First-principles data

GFN1-xTB (tight binding) gives Al6GaP4As3 (R3m, No. 160) ((11-20) plane strained biaxially by +1%) an E_strain of 1.788 meV atom⁻¹ and an avg. in-plane stress (+ = tension) of 1.310 GPa.

GGA-PBEsol gives PdRaCl6 (R-3m, No. 166) a Debye temperature from elastic constants of 173.4 K.

rVV10 gives In2Se5S (P1) (+1% uniaxial strain along [001]) a calculated Eg (direct) of 0.387 eV.

HSE predicts that Mg6HgS6Se (R3m) has an E_form of -1.36 eV/atom.